Within r²SCAN, NiPtPd<sub>2</sub>Si<sub>4</sub> (space group Pm, #6) is found to have an E<sub>form</sub> of -0.54 eV atom⁻¹.